Calculated properties

r²SCAN+rVV10 predicts that Ra2MnAs2 in Ibam has a conduction-band density-of-states effective mass of 0.52 m_0, a Nc at 300 K of 9.5e+18 cm^-3, a separation between the lowest conduction band and the next one of the same spin of 0.16 eV, an effective mass (holes) of 1.0 m_0, a hole density-of-states effective mass of 1.6 m_0 and a 300 K effective density of valence-band states NV of 5.2e+19 cm^-3.

r²SCAN+rVV10 predicts that Ba2PtUS6 in I4/m has a conduction-band density-of-states effective mass of 23 m_0, a Nc at 300 K of 2.7e+21 cm^-3, a CB1–CB2 separation of 0.12 eV, an effective mass (holes) of 1.4 m_0, a hole density-of-states effective mass of 7.9 m_0 and a 300 K effective density of valence-band states NV of 5.6e+20 cm^-3.

DFT (r2SCAN) gives BaO8PtV2 in C2/m a conduction-band density-of-states effective mass of 3.4 m_0, a Nc at 300 K of 1.6e+20 cm^-3, a CB1–CB2 separation of 0.22 eV, an effective mass (holes) of 2.5 m_0, a hole density-of-states effective mass of 6.2 m_0 and a 300 K effective density of valence-band states NV of 3.9e+20 cm^-3.

DFT (r2SCAN) gives F6Sr2Zn in P21/c a conduction-band density-of-states effective mass of 0.54 m_0, a Nc at 300 K of 1e+19 cm^-3, a CB1–CB2 separation of 2.07 eV, an effective mass (holes) of 23 m_0, a hole density-of-states effective mass of 17 m_0 and a 300 K effective density of valence-band states NV of 1.7e+21 cm^-3.